Simulation summary

crystal; case; method; remark; energy of dissociation at 0 K [eV]
NH₂Cl⁻(g, loosely bound complex) → NHCl⁻(g) + H(g); -; ωB97M-V//ωB97X-D3(BJ); not checked against measurements; 4.08
the gas-phase dissociation SnH2(OMe2)⁺ → SnH(OMe2) + H⁺; -; ωB97M-V//ωB97X-D3(BJ); not checked against measurements; 8.92
the gas-phase dissociation LaF⁺ → La + F⁺; -; ωB97M-V//ωB97X-D3(BJ); "not checked against measurements; includes a large, rough spin-orbit shift; an atom's spin-orbit lowering may be too small"; 18.58
gas-phase dissociation P(OMe)⁻ → P⁻ + OCH3; -; ωB97M-V//ωB97X-D3(BJ); not checked against measurements; 3.23
unimolecular decomposition of the isolated In(CF₃)₂ cation to In(CF₃) + CF₃⁺; -; ωB97M-V//ωB97X-D3(BJ); not checked against measurements; 2.19
gas-phase dissociation Ga(MeCp)Me2⁺ → Ga(MeCp)Me + CH3⁺; -; ωB97M-V//ωB97X-D3(BJ); not checked against measurements; 5.46
SeHI⁻(g) → SeH⁻(g) + I(g); -; ωB97M-V//ωB97X-D3(BJ); not checked against measurements; 1.45
gas-phase dissociation Ti(OiPr)⁻ → Ti⁻ + OiPr; -; ωB97M-V//ωB97X-D3(BJ); not checked against measurements; 4.61
gas-phase dissociation Rh(acac)(chd)⁺ → Rh(chd)⁺ + acac; acac: acetylacetonato, chd: 1,3-cyclohexadiene; ωB97M-V//ωB97X-D3(BJ); not checked against measurements; 3.26
O loss from OsO₂Cl⁺ to give OsOCl⁺ in the gas phase; -; ωB97M-V//ωB97X-D3(BJ); "not checked against measurements; a ground state's spin is unsure"; 5.16
gas-phase dissociation GaHMeCl⁺ → GaHCl + CH3⁺; -; ωB97M-V//ωB97X-D3(BJ); not checked against measurements; 3.14
gas-phase dissociation CF3CH2CF3⁻ (rearranged) → CF3CH2⁻ + CF3; parent molecule: 1,1,1,3,3,3-hexafluoropropane; ωB97M-V//ωB97X-D3(BJ); "not checked against measurements; the ion is at best metastable"; 2.20
gas-phase dissociation SiMe3(vinyl)⁺ → SiMe3 + C2H3⁺; -; ωB97M-V//ωB97X-D3(BJ); not checked against measurements; 3.73
WF₂Cl₄⁻(g) → WF₂Cl₃⁻(g) + Cl(g); -; ωB97M-V//ωB97X-D3(BJ); "not checked against measurements; far from the other functionals"; 3.43
unimolecular decomposition of the isolated CF₃CH₂CHF₂ cation to CF₃CH₂ + CHF₂⁺; parent molecule: 1,1,1,3,3-pentafluoropropane; ωB97M-V//ωB97X-D3(BJ); "not checked against measurements; the ion is at best metastable"; 0.69
the gas-phase dissociation CoCl2(tmeda)⁺ → CoCl2 + tmeda⁺; tmeda: tetramethylethylenediamine; ωB97M-V//ωB97X-D3(BJ); not checked against measurements; 1.50
dissociation of SiCl₂(SH)⁺ into SiCl₂⁺ and SH in the gas phase; -; ωB97M-V//ωB97X-D3(BJ); not checked against measurements; 4.21
gas-phase dissociation MoCpH(CO)2⁺ → MoH(CO)2⁺ + Cp; -; ωB97M-V//ωB97X-D3(BJ); "not checked against measurements; a ground state's spin is unsure"; 4.58
gas-phase dissociation InEt2Cl⁺ → InEtCl + C2H5⁺; -; ωB97M-V//ωB97X-D3(BJ); not checked against measurements; 2.08
formation of the Br⁺ fragment ion from gaseous MoCl₂Br⁺ by neutral loss of MoCl₂; -; ωB97M-V//ωB97X-D3(BJ); not checked against measurements; 5.94
the gas-phase dissociation In(NCO)⁺ → In + NCO⁺; -; ωB97M-V//ωB97X-D3(BJ); not checked against measurements; 6.50
unimolecular decomposition of the isolated MoH(CO) cation to MoH + CO⁺; -; ωB97M-V//ωB97X-D3(BJ); not checked against measurements; 8.07
gas-phase dissociation MoCp2Me2⁻ → MoCpMe2⁻ + Cp; -; ωB97M-V//ωB97X-D3(BJ); "not checked against measurements; a ground state's spin is unsure"; 2.92
gas-phase dissociation MoCl3(NCMe)⁺ → MoCl3 + MeCN⁺; NCMe: acetonitrile; ωB97M-V//ωB97X-D3(BJ); not checked against measurements; 5.59
gas-phase dissociation PhNO2⁻ → Ph⁻ + NO2; parent molecule: nitrobenzene; ωB97M-V//ωB97X-D3(BJ); not checked against measurements; 3.10
gas-phase dissociation Mo(EtCp)(CO)2(NO)⁺ → Mo(EtCp)(CO)2⁺ (rearranged) + NO; -; ωB97M-V//ωB97X-D3(BJ); "not checked against measurements; far from the other functionals; the double hybrid and the other functionals disagree; a ground state's spin is unsure"; 2.38
loss of H⁻ from gaseous FeH(CO)₄⁻ to give Fe(CO)₄; -; ωB97M-V//ωB97X-D3(BJ); "not checked against measurements; the double hybrid and the other functionals disagree; a ground state's spin is unsure"; 4.04
loss of neutral NH₂ from Zr(NH₂)₃⁻ to form Zr(NH₂)₂⁻ in the gas phase; -; ωB97M-V//ωB97X-D3(BJ); not checked against measurements; 4.08
the gas-phase dissociation OsO3F⁻ → OsO3⁻ + F; -; ωB97M-V//ωB97X-D3(BJ); not checked against measurements; 3.32
the gas-phase dissociation Hf(CH2SiMe3)Cl3⁺ (rearranged) → Hf(CH2SiMe3)Cl2⁺ (rearranged) + Cl; -; ωB97M-V//ωB97X-D3(BJ); not checked against measurements; 2.13
gas-phase dissociation MoO2EtCl⁺ → MoO2Et + Cl⁺; -; ωB97M-V//ωB97X-D3(BJ); not checked against measurements; 7.28
loss of neutral NH₂ from gas-phase As(NH₂)⁺ to give As⁺; -; ωB97M-V//ωB97X-D3(BJ); "not checked against measurements; an atom's spin-orbit lowering may be too small"; 4.82